First-principles data

monoclinic Zn2Cd2Se3Te [No. 6] by r2SCAN meta-GGA (remark: doubtful) => mean electronic relative permittivity 6.897, long-wavelength refractive index (mean over directions) 2.626
trigonal LuInW2O8 [No. 164] by DFT (PBEsol) => mean electronic relative permittivity 3.491, long-wavelength refractive index (mean over directions) 1.868, birefringence (extraordinary less ordinary index) -0.086
monoclinic Sr2GaBiO6 [No. 12] by DFT (PBEsol) (remark: doubtful) => mean electronic relative permittivity 5.936, long-wavelength refractive index (mean over directions) 2.436
tetragonal Rb2SrMgSb2 [No. 115] by AK13 => mean electronic relative permittivity 5.266, long-wavelength refractive index (mean over directions) 2.295
tetragonal Sr2Ca2SbBiO [No. 107] by DFT (PBEsol) (remark: doubtful: two programs disagree under PBEsol) => mean electronic relative permittivity 9.573, long-wavelength refractive index (mean over directions) 3.094
Pb2HfSnO6 [Imm2] by PBEsol+U => mean electronic relative permittivity 5.615, long-wavelength refractive index (mean over directions) 2.369
cubic KTaF6 [No. 225] by DFT (PBEsol) => mean electronic relative permittivity 1.742, long-wavelength refractive index (mean over directions) 1.320, birefringence (extraordinary less ordinary index) 0.000
tetragonal FrRbK2OI2 [No. 107] by DFT-LDA (remark: doubtful) => mean electronic relative permittivity 3.218, long-wavelength refractive index (mean over directions) 1.794
rhombohedral SrPbF6 [No. 148] by DFT-LDA => mean electronic relative permittivity 2.837, long-wavelength refractive index (mean over directions) 1.684, birefringence (extraordinary less ordinary index) 0.087
monoclinic FrAgCu2TeSe [No. 8], 1/1 superlattice by r²SCAN+D3(BJ)-ATM => mean electronic relative permittivity 5.212, long-wavelength refractive index (mean over directions) 2.283
monoclinic K3Cu2AgC6 [No. 12] by DFT (PBEsol) (remark: doubtful: it relaxed to a cell whose proportions differ from the given one's by over 8%) => mean electronic relative permittivity 3.838, long-wavelength refractive index (mean over directions) 1.959
cubic NaRa2O6Br [No. 225], same cell size and shape as NaRa2O6I by DFT (PBEsol) (remark: doubtful) => mean electronic relative permittivity 4.078, long-wavelength refractive index (mean over directions) 2.019
LiScRhAs [F-43m] by DFT (PBEsol) (remark: doubtful) => mean electronic relative permittivity 20.07, long-wavelength refractive index (mean over directions) 4.480
monoclinic BeCd3SeTe3 [No. 8] by r2SCAN meta-GGA (remark: doubtful) => mean electronic relative permittivity 7.106, long-wavelength refractive index (mean over directions) 2.666
Sr2ZrTiO6 [Pm] by r²SCAN+D3(BJ)-ATM => mean electronic relative permittivity 3.231, long-wavelength refractive index (mean over directions) 1.798
YAgSe2 [P-421m] by r²SCAN+D3(BJ)-ATM => mean electronic relative permittivity 7.913, long-wavelength refractive index (mean over directions) 2.813